First-principles data

β-Si$_{3}$N$_{4}$, Si vacancy defect, charge -1, spin 1/2, about C1 symmetry, nucleus: Si with 4 N at 1.73 to 1.74 Å, 3.92 Å from the atom with the most spin by r2SCAN on HSE06 geometries → ∫(ρ↑ − ρ↓) dV over the atom's Voronoi cell 0.003 electrons
β-SiC, Zn substituting for C, charge +1, 3 unpaired electrons, no free-carrier scattering, 1e20 defects/cm³ by PBEsol (partly with r2SCAN force constants) + T-matrix and Boltzmann transport (remark: the same calculation in r2SCAN missed its lab check on dopants that give free carriers; the defect's scattering is probably a little low; leaves out scattering by the defect's spin or reorientation; may not be converged in the phonon mesh; from a small supercell, whose images affect the defect strongly) → lattice thermal conductivity κ$_{L}$ at 300 K including only the force-constant perturbation of the defect 237 W/m·K
amorphous gallium zinc oxide (Ga:Zn = 1:5 in atomic ratio) with interstitial oxygen, at a site where it rests at charge 0 as a peroxide ion, with O bonded to Zn at 1.99 Å, Zn at 2.02 Å, and O bonded to Zn at 2.05 Å, Zn at 2.12 Å by r2SCAN meta-GGA (remark: a learned potential made the glass; not checked against measurements, and a related check on crystals missed; the RPA puts such levels lower in energy; one site in one model) → (0/2-) thermodynamic transition level below the conduction band edge 0.98 eV
densified a-SiO$_{2}$, one H2O molecule, at one cell's bottleneck, in a ring of 10 Si and 10 O atoms, centred 1.53 Å from the nearest atom of the undisturbed glass, closest contact H to O 1.48 Å, at the transition state by r2SCAN+rVV10 (remark: the glass is a bond-switching model; a lower path may be missing) → guest harm. vib. freq. (highest, glass fixed) 3710 cm⁻¹, guest harm. vib. freq. (2nd highest, glass fixed) 2960 cm⁻¹, 3rd highest guest harmonic frequency in the frozen-host approximation 1580 cm⁻¹, harmonic vibrational frequency of the guest's 4th highest mode with the glass atoms frozen 1060 cm⁻¹, harmonic vibrational frequency of the guest's 5th highest mode with the glass atoms frozen 800 cm⁻¹, harmonic vibrational frequency of the guest's 6th highest mode with the glass atoms frozen 600 cm⁻¹